intermetallic Mg2Ga2Sn (P4/mbm, tetragonal) was studied in r2SCAN, where its unscreened plasma energy of free electrons equals 8.03 eV, its least unscreened plasma energy over polarisations equals 7.48 eV, its lowest plasmon equals 13.24 eV, its plasmonic quality −ε1/ε2 at 633 nm equals 2.4, its sunlight absorbed by an opaque piece equals 13 % and its daylight through a 10 nm film equals 18 %.
Within r2SCAN, Ta2V3Si (tantalum vanadium silicide) (P63/mmc, hexagonal) is found to have a unscreened plasma energy of free electrons of 3.46 eV, a least unscreened plasma energy over polarisations of 3.13 eV, a lowest plasmon of 8.63 eV, a plasmonic quality −ε1/ε2 at 633 nm of 0.08, a sunlight absorbed by an opaque piece of 39 % and a daylight through a 10 nm film of 18 %.
ordered BiSb0.5As0.5 (R-3m, rhombohedral) was studied in r²SCAN+rVV10, where its unscreened plasma energy of free electrons equals 2.85 eV, its least unscreened plasma energy over polarisations equals 2.74 eV, its lowest plasmon equals 5.52 eV, its plasmonic quality −ε1/ε2 at 633 nm equals 6.1, its sunlight absorbed by an opaque piece equals 5 % and its daylight through a 10 nm film equals 18 %.
Within r²SCAN+rVV10, simple cubic Po is found to have a unscreened plasma energy of free electrons of 10.89 eV, a lowest plasmon of 5.38 eV, a plasmonic quality −ε1/ε2 at 633 nm of 17, a sunlight absorbed by an opaque piece of 2 %, a daylight through a 10 nm film of 33 % and a mean interband ε2 from 800 to 2500 nm of 2.0.